DFT results

PBEsol gives Ag₂GeS₃ (space group Cc) a formation energy from the elements of -0.23 eV atom⁻¹. Experimentally, Ag2GeS3 (Cmc21) has a formation enthalpy of -198 kJ/mol (298 K, EMF).

SCAN predicts that Ni₃Sn₂Sb (nickel tin antimonide) (space group Cmcm) (remark: doubtful: it includes the strain energy of another functional's geometry) has a formation energy from the elements of -0.29 eV atom⁻¹.

optB88-vdW gives CdZnSnO₄ (cadmium zinc tin oxide) (space group Pmma) (remark: doubtful: it includes the strain energy of another functional's geometry) a formation energy from the elements of -1.71 eV atom⁻¹.

r2SCAN gives Cu₉Zn₂Ge (copper zinc germanide) (space group P4/mmm) a formation energy from the elements of -0.04 eV atom⁻¹.

PBEsol predicts that ScTiZr6 (space group P-6m2) has a formation energy from the elements of 0.00 eV atom⁻¹.

PET-MAD-S 1.6 (machine-learned potential) gives intermetallic Ag₃Sn₅ (space group Cm) a formation energy from the elements of 0.17 eV atom⁻¹.

r2SCAN-L predicts that LuAgPb (space group P63mc) (remark: doubtful: it includes the strain energy of another functional's geometry) has a formation energy from the elements of -0.29 eV atom⁻¹.

HSE06 gives La₃V₂O₇ (lanthanum vanadium oxide) (space group I4/mmm) (remark: not the ground state; doubtful: it includes the strain energy of another functional's geometry) a formation energy from the elements of -3.17 eV atom⁻¹.

BLYP predicts that intermetallic YPt₂Al (space group P6₃/mmc) has a formation energy from the elements of -1.31 eV atom⁻¹.

LDA predicts that Li₂YScSe₄ (lithium yttrium scandium selenide) (space group P2/m) has a formation energy from the elements of -1.69 eV atom⁻¹.

LDA predicts that intermetallic Pd₄In (space group Imma) (remark: doubtful: it includes the strain energy of another functional's geometry) has a formation energy from the elements of -0.28 eV atom⁻¹.

HSE06 predicts that CuSbTe₃ (space group Cmc2₁) has a formation energy from the elements of -0.09 eV atom⁻¹.

PBEsol gives intermetallic Ni₅FeCo₄ (space group P4/mmm) a formation energy from the elements of 0.12 eV atom⁻¹.

r2SCAN gives intermetallic FeIn₁₂ (space group Im3̄) a formation energy from the elements of 0.06 eV atom⁻¹.

SOGGA gives intermetallic Ti₆ZnSn (space group P4/mmm) (remark: doubtful: it includes the strain energy of another functional's geometry) a formation energy from the elements of -0.24 eV atom⁻¹.

r2SCAN gives Cd2HgZn2Te5 (space group R3m) (R3m order with 30% unlike pairs) a formation energy from the elements of -0.47 eV atom⁻¹.